Simulation summary

trigonal Mg₄Sb₂O₉ (space group #165) by r²SCAN => highest vibration at Γ, without the longitudinal shift 737 cm⁻¹, scattering efficiency of the strongest Raman line between 120 and 400 cm⁻¹ 21.9 10⁻⁹ per cm and steradian, share of the strongest Raman line between 120 and 400 cm⁻¹ in the spectrum's area 5 %, scattering efficiency of all the Raman lines between 120 and 400 cm⁻¹, longitudinal ones aside 59.1 10⁻⁹ per cm and steradian
orthorhombic Tl₃F₅ (space group #62) by r2SCAN0 => static dielectric constant 18.6